Sc2NiGe2 [C2/m] / DFT (r2SCAN) / electrons per atom (filled shells, Sc 3d) 1.9 / band centre from the Fermi level (filled shells, Sc 3d) -1.99 eV / electrons per atom (filled shells, Ni 3d) 8.9 / band centre from the Fermi level (filled shells, Ni 3d) -2.18 eV / electrons per atom (filled shells, Ge 4s) 1.4 / band centre from the Fermi level (filled shells, Ge 4s) -9.17 eV
Y6NiZn5 [Cmmm] / DFT (r2SCAN) / elastic constant (C11) 123 GPa / elastic constant (C12) 33.6 GPa / elastic constant (C13) 49.0 GPa / elastic constant (C22) 126 GPa / elastic constant (C23) 47.7 GPa / elastic constant (C33) 106 GPa
La6PdSn2 [P-62m] / DFT (r2SCAN) / bulk modulus 46 GPa
MgRh2Al10 [Cmcm] / DFT (r2SCAN) / electrons per atom (filled shells, Rh 4d) 8.5 / band centre from the Fermi level (filled shells, Rh 4d) -3.80 eV / electrons per atom (filled shells, Al 3p) 2.2 / band centre from the Fermi level (filled shells, Al 3p) -4.36 eV